Calculated properties

the dissociative attachment of a free electron to GeCl(OH) (gas phase, products Ge(OH)⁻ and Cl) was studied in CCSD(T)//ωB97X-D3(BJ) (remark: not checked against measurements), where its thermochemical threshold energy at 0 K equals 3.64 eV.

Within r²SCAN-D4//ωB97X-D3(BJ), the gas-phase dissociative ionization e⁻ + SnH2(NMe3) → SnH2⁺ (as loosely held pieces) + NMe3 + 2 e⁻ (remark: not checked against measurements) is found to have a thermochemical threshold energy at 0 K of 8.90 eV.